1. intermetallic RhCo4Al5 (P4/mmm), (1 0 1) surface, 11.2 Å film: r2SCAN+rVV10 mean density of states in a window of roughly ±0.2 eV centred on E_F 0.329 states/eV per atom, spin polarization near the Fermi level 27.74 %, largest atomic spin magnetic moment 1.809 μ_B
2. intermetallic SrNi4Ga2 (I4/mcm), (1 0 1) surface, 5.2 Å film: PBEsol mean density of states in a window of roughly ±0.2 eV centred on E_F 0.830 states/eV per atom
3. Pt5In, (010) film, about 8 Å thick ({110} on the underlying cubic axes): PBEsol mean density of states in a window of roughly ±0.2 eV centred on E_F 1.242 states/eV per atom
4. WRu3Al2 (P4/mmm), (110) surface, 8.5 Å film: PBEsol mean density of states in a window of roughly ±0.2 eV centred on E_F 0.664 states/eV per atom